Calculations on the (010) surface of YSc2AlN4 (Cm) (6.3 Å film) with PET-OMAD-S (machine-learned potential) yield a surface formation energy of 2.31 J/m².
Calculations on substitutional lanthanum on the calcium site (LaCa) in α-calcium fluoride (site fraction 1/8) with PBE+D4 yield a net μ_spin per cell of 0.926 Bohr magnetons and a maximum site-projected spin moment of 0.819 Bohr magnetons.
Calculations on fcc cobalt(111) surface (12.2 Å thin film) with PBE yield a vacuum work function of 5.04 eV. In experiments on Co (fcc, Fm-3m), the work function is 5 eV.
With PBE, we obtain for Hf2Nb3(010) surface (Fmmm, orthorhombic) (9.8 Å thin film) a DOS within ~0.2 eV of E_F of 1.482 states/eV per atom.